DFT results

Within r2SCAN, Mg on Ge's site in rutile GeO2 (P42/mnm) is found to have a number of unpaired electrons in the -1 charge state of 1 and a number of unpaired electrons in the -2 charge state of 0.0.